Computed values

When one Al atom on suspended single-layer 1H-MoS2 with a vacancy cluster of one Mo plus its six nearest-neighbour S atoms (where it lands) is calculated with r²SCAN+rVV10 (remark: this method missed its lab check), the atom-to-midplane distance of the sheet is 0.00 Å.
We ran LAK on r²SCAN geometries on an O atom (bonded to 2 In, 1 Ga and 1 Zn; 3.08 Å from the defect) at an O vacancy (charge 0; the missing O was bonded to 1 In, 1 Ga and 2 Zn; nearest metals Ga at 1.7 Å, Zn at 1.9 Å, Zn at 2.0 Å, In at 2.9 Å and Ga at 3.2 Å) in amorphous multicomponent oxide with In, Ga and Zn cations in a mole ratio of 4:2:3 (remark: such values missed their lab check; a learned potential made the glass; the sign means little, as η is near 1) and found that its ¹⁷O quadrupolar coupling constant C_Q is -2.60 MHz.